DFT results

DFT (r2SCAN) run on Al16Ru7Ti6 in Fm-3m, neutral ruthenium vacancy (site 1 of 2), calculated in a cell of 29 atoms finished: average DOS within approximately ±0.4 eV of the Fermi level = 0.706 states/eV per atom
HSE06+D3 run on Re2SSe2Te in P-1, sheet, 1 layer finished: ionization energy = 5.57 eV
hybrid DFT (HSE06) run on Ge5Si in R32, neutral native silicon interstitial, calculated in a cell of 48 atoms finished: calculated largest energy gap near the Fermi level = 0.336 eV, calculated highest occupied to lowest unoccupied eigenvalue gap = 0.000 eV
DFT (r2SCAN) run on Al2GaY in P4/mmm, aluminum-site zinc, on 1 of 16 sublattice sites finished: average DOS within approximately ±0.4 eV of the Fermi level = 0.312 states/eV per atom